Simulation summary

compound, space group, case, functional, ionization potential [eV]
cubic CaZrF6, Fm-3m, "(001) surface, 4.3 Å film", HSE06, 10.40